Simulation summary

At the PBEsol level, SrCaMgP2 in Cmc21 shows a hole mass (harmonic mean over directions) of 0.433 m_e, a shear modulus (Hill average) of 32.00 GPa, a Young's modulus (Hill average) of 78.57 GPa, a Poisson's ratio (Hill average) of 0.228, a longitudinal speed of sound in a polycrystal of 5.557 km/s and a transverse speed of sound in a polycrystal of 3.300 km/s.